DFT results

Formula, Theory, Remark, Result
one Mo adatom on Mo(110) with substitutional Ge at x = 0.25 in the first atomic layer, r²SCAN+rVV10, not checked against measurements; the added element's arrangement is assumed, hopping barrier along the easiest diffusion direction 0.854 eV; E_a for exchange with a surface atom 0.544 eV
single Mo adatom on a 1-ML pseudomorphic Cu overlayer on Ru(0001), DFT (PBEsol), "not checked against measurements; a lower route may have been missed; the adatom is metastable, as it's lower once it enters or rearranges the surface; it may sink or react before it hops; it's partly embedded in the top layer; the added element's arrangement is assumed", hopping barrier along the easiest diffusion direction 1.290 eV